Sr2In2O5 [C2/m], interstitial Sr, in the growth that favours it most by r²SCAN with HSE06 band edges (remark: further charges may be stable) => defect formation energy with E_F halfway between the VBM and CBM 1.68 eV